1. Mo replacing Al at the Σ9 (221) symmetric tilt boundary about [1-10] in CsCl-type NiAl, 0.74 nm² per solute atom: DFT (PBEsol) (remark: not checked against measurements) min E_seg vs. substitutional solute in bulk NiAl (E_seg < 0: segregation favored) -0.82 eV
2. substitutional Cu_Al at the coincidence boundary between NiAl (110) and two graphene sheets, solute on the most compressed Al site, 1.04 nm² per solute atom, 9:20 surface-cell match, 30° rotation, graphene strain 0.8% and -1.2%: r²SCAN+rVV10 (remark: not checked against measurements; an idealized interface, with no sites tried inside the graphene) solute segregation energy, referenced to a substitutional site in bulk NiAl (negative values favour segregation) 0.15 eV